Computed values

compound & symmetry & theory & average volume per atom [Å³/atom] \\
\hline
MgCd3S2Se2 & R3m & DFT-PBEsol & 25.9 \\
WPd6Au2 & C2/m & DFT-PBEsol & 15.1 \\